Compound; Space group; Theory; Result
tetragonal Rb2HfF6 (rubidium hexafluorohafnate(IV)); I4/m; PBE0; "theoretical smallest valence-to-conduction band separation at the same k-point 9.56 eV; calculated density 3.64 g/cm³; signed distance to the hull of all other phases (positive above) 21 meV atom⁻¹"
orthorhombic RbScF4; Cmcm; r2SCAN+rVV10; "rigidity modulus 21.1 GPa; elastic modulus 50.7 GPa"
tetragonal Ba2LaInO5; P-42m; r²SCAN; heat of formation -2.69 eV atom⁻¹
orthorhombic AlHfO2N; Pnma; HSE06; V/N 9.8 A^3/atom